Simulation summary

## Ga2SiSe (space group I-42d), +0.5% biaxial strain in the (100) plane
r2SCAN0 results
computed energy band gap: 2.52 eV

## Sr2CaO3 (space group P-3m1), +0.5% biaxial strain in the (0001) plane
rSCAN results
computed energy band gap: 3.78 eV

## Br1 Cl3 Cs1 O1 Ta1 (space group P1)
r2SCAN results
remark: doubtful
me*: 2.75 m₀

## Pt1 W1 Zr6 (space group I4/mmm)
AM05 results
average volume per atom: 20.0 Å3/atom

## Ag1 In1 Sr1 (space group Imm2), -1.5% equibiaxial strain in (001)
HSE06 results
computed energy band gap: 0.00 eV

## ordered Zr4Al0.5Ga0.5 (space group P4/m)
r2SCAN results
lowest optical phonon frequency at Γ (imaginary shown as negative): 61.72 cm-1

## Mo1 O8 Ta2 (space group Cmm2)
r2SCAN results
directionally averaged hole effective mass (harmonic mean): 2.363 m₀

## Al1 Cu2 In1 Ni2 Ti2 (space group P-4m2)
BEEF-vdW results
density of states within about 0.2 eV of the Fermi energy: 0.550 states/eV per atom

## As1 Bi2 Ca4 Sb1 Zn2 (space group Cm)
r2SCAN+SOC results
remark: doubtful: the gap is so narrow that the bands may be crossed or inverted
computed energy band gap: 0.13 eV

## N1 S2 (space group Im-3)
rVV10 results
remark: without LO-TO splitting
highest optical phonon frequency at Γ: 1185 cm-1

## Nb2 Sn1 (space group Fmmm)
HSE06 results
density of states within about 0.4 eV of the Fermi energy: 0.347 states/eV per atom

## Cd2 Hg1 Mg2 S6 Zn1 (space group Cm)
WC results
E_form: -0.86 eV per atom